| formula | space group | functional | theoretical lowest direct bandgap [eV] |
|---|---|---|---|
| AgAuBi2K4 | No. 12 | DFT-PBE | 1.025 |
| cubic CsPbBr3 | Pm-3m | HSE06@PBE | 1.980 |